First-principles data

Calculations on trigonal TlPtBiO6 in P312 (biaxially strained by +0.8% in the (10-10) plane) with PET-MAD-S 1.6 (machine-learned potential) yield an E_strained − E_unstrained of 1.010 meV atom⁻¹ and an average in-plane stress (tensile positive) of 1.487 GPa.
Calculations on monoclinic In6N2P3Sb in Pm (+1% biaxial strain in (010), no Poisson relaxation) with PET-OMat-S (machine-learned potential) yield an E_strained − E_unstrained of 2.234 meV atom⁻¹ and an average in-plane stress (tensile positive) of 1.466 GPa.
With PBEsol, we obtain for coesite (silica) (biaxially strained by -0.8% in the (010) plane) an E_strained − E_unstrained of 1.263 meV atom⁻¹ and an average in-plane stress (tensile positive) of -1.796 GPa.
With HSE06, we obtain for tetragonal Ta5Mn4Ni in P4/mmm (biaxially strained by +3% in the (001) plane) an E_strained − E_unstrained of 34.65 meV atom⁻¹ and an average in-plane stress (tensile positive) of 12.75 GPa.
Calculations on rhombohedral CrRuIrGa in R3m (under uniaxial strain of +2% in the [1-100] direction) with PET-OMat-S (machine-learned potential) yield an E_strained − E_unstrained of 4.845 meV atom⁻¹ and a uniaxial stress (tension positive) of 5.570 GPa.
Calculations on MoFe2Pt3 in P4/mmm (-0.8% biaxial strain in the (001) plane) with MACE-MPA-0 (machine-learned potential) yield an E_strained − E_unstrained of 2.340 meV atom⁻¹ and an average in-plane stress (tensile positive) of -3.295 GPa.
With Stillinger-Weber (force field), we obtain for rhombohedral ordered HgSe0.75Te0.25 in R3m (biaxially strained by -2% in the (0001) plane) an E_strained − E_unstrained of 5.587 meV atom⁻¹ and an average in-plane stress (tensile positive) of -1.520 GPa.
With MACE-MPA-0 (machine-learned potential), we obtain for orthorhombic ordered Hf0.5Ti0.5Au4Zn3 in Cmmm (under uniaxial strain of +2.4% in the [100] direction, other dimensions fixed) an E_strained − E_unstrained of 3.738 meV atom⁻¹ and a uniaxial stress (tension positive) of 2.860 GPa.